According to r²SCAN, Ho2Ni12P7 in #174 has a mean Bader basin volume V_Bader of Ho of 14.0 Å3, a mean Bader basin volume V_Bader of Ni of 10.5 Å3 and a mean Bader basin volume V_Bader of P of 14.3 Å3.

According to r2SCAN+rVV10, (NH4)2Si(NH3)S3·2NH3 in #2 has an electron density-of-states effective mass of 0.41 mₑ, a conduction-band effective DOS at 300 K of 6.6e+18 cm⁻³, an energy distance from the lowest conduction band to the next of 0.76 eV, an effective mass of holes of 25 mₑ, a hole density-of-states effective mass of 12 mₑ and a VB effective density of states at 300 K of 9.8e+20 cm⁻³.

At the HSE06 level, Sr3W2O9 in #15 shows a computed VBM–CBM gap of 4.3 eV.

According to r²SCAN, La3CoGa3Ge2 in #189 has a partial DOS of Ge 4p states at E_F per eV and Ge atom of 0.12.

According to r2SCAN+U, Ba2DyWO6 in #12 has a distance between the nearest tungsten and oxygen atoms of 1.92 Å, a distance between the nearest dysprosium and oxygen atoms of 2.23 Å and a distance between the nearest barium and oxygen atoms of 2.84 Å.

According to r2SCAN shifted to the HSE06 gap, Ba4Y2Cu6O13 in #69 has a n_∞ of 2.43, an electronic dielectric constant of 5.92, a real refractive index (589 nm) of 2.78, a long-wavelength Δn of 0.693, a Δn at 589 nm of 1.162 and a photon energy at which the direct absorption coefficient reaches 1 μm⁻¹ of 2.63 eV.

At the r²SCAN level, ScPd14Cu in #123 shows a distance between the nearest palladium and copper atoms of 2.74 Å, a shortest Pd–Pd bond length of 2.74 Å and a distance between the nearest scandium and palladium atoms of 2.75 Å.

According to r²SCAN, CaMn6Ge6 in #71 has a computed VBM–CBM gap of 0.0 eV.

At the r2SCAN+rVV10 level, C13H14N4OS in #4 shows a n(C 2p) per atom summed over filled states of 2.7, a barycentre of the filled part of the C 2p band referenced to the valence band edge E_v of -5.38 eV, a n(H 1s) per atom summed over filled states of 0.7, a barycentre of the filled part of the H 1s band referenced to the valence band edge E_v of -5.86 eV, a n(O 2p) per atom summed over filled states of 4.7 and a barycentre of the filled part of the O 2p band referenced to the valence band edge E_v of -3.17 eV.

At the r²SCAN level, SrPdSn2Ge in I4mm shows a volume of 24 Å^3/atom.

At the r2SCAN+U level, Fe3NbV2(PO4)6 in #146 shows an effective mass of conduction electrons within the a–b plane of 18 mₑ and an effective electron mass in the c direction of 4.6 mₑ.

Experiment gives Tl2Ba2CaCu2O8 (I4/mmm) a density of 7.46 g/cm³ (2212, theoretical density of ideal crystal) and a bulk modulus of 120 GPa (adiabatic). According to r²SCAN, Tl2Ba2CaCu2O8 in #139 has a shear modulus μ of 38.0 GPa, an elastic modulus (E) of 100 GPa, a Poisson's coefficient ν of 0.32, a density ρ of 7.07 g/cm3, a K of 85.9 GPa and an elastic anisotropy (universal index) of 1.2.

At the r²SCAN level, Pd14AgZn in #38 shows a ρλ figure of merit along the worst transport axis of 13.1 ×10⁻¹⁶ Ω m² and a spin polarization P of the electric current of 6 %.

At the r²SCAN level, Cs2Pu2F7 in #65 shows an absolute local spin moment on Pu including SOC of 4.64 μB and a total spin magnetic moment with spin-orbit coupling of 10.71 μB per formula unit.

At the r²SCAN level, chalcopyrite ZnSiAs2 in I-42d shows an average net Bader charge per Zn atom of 0.59 e, an average net Bader charge per Si atom of 1.32 e and an average net Bader charge per As atom of -0.96 e.

According to r²SCAN, LaAu4Zn2Al in #166 has a real permittivity ε′ at 633 nm of -10 and an imaginary part of the relative permittivity at 633 nm of 21.